r2SCAN predicts that InGa3P3As (R3m) (-1.5% biaxial strain in the (0001) plane, other dimensions held) (remark: without LO-TO splitting) has a highest Γ-point phonon frequency of 380 1/cm. LDA gives HfNScSn (P-6m2, no. 187) a density of states within about 0.2 eV of the Fermi energy of 0.354 states/eV per atom. HSE06 predicts that AlCoIrZr (F-43m, no. 216) (+2.4% equibiaxial strain in (001)) has a frequency of the lowest Γ-point optical mode (negative values denote imaginary frequencies) of 148.4 1/cm. MACE-MPA-0 (machine-learned potential) gives OSrTeZn (P6<sub>3</sub>mc, no. 186) (+0.75% equibiaxial strain in (10-10)) an elastic strain energy of 0.622 meV/atom and an average in-plane normal stress (+ tensile, − compressive) of 0.548 GPa. r2SCAN gives PtS<sub>6</sub>SnTi (R3, no. 146) an average electron effective mass of 1.22 m_0. AM05 gives AlSH (P-6m2) a density of states within about 0.2 eV of the Fermi energy of 0.163 states/eV per atom and a mean Fermi velocity ⟨v<sub>F</sub>⟩ of 7.665 10⁵ m/s. LDA gives NiSi (P63/mmc) (remark: doubtful: it includes the strain energy of another functional's geometry) a relative energy E<sub>rel</sub> (reference: Pnma structure) of 546.9 meV/atom. HSE06+BSE gives orthorhombic tridymite (O<sub>2</sub>Si) (C222<sub>1</sub>, no. 20) (-1% equibiaxial strain in (001)) an E<sub>b</sub>^exc of the direct-exciton ground state of 1.351 eV and a RI at 589 nm (incl. excitons) of 1.546. In experiments on unstrained O2Si (quartz, P3121), the refractive index is 1.544 (at 589 nm, birefringent). In experiments on unstrained O2Si (α-quartz, P3121), the exciton binding energy is 0.6 eV (single crystal, approximate, absorption edge minus first exciton peak).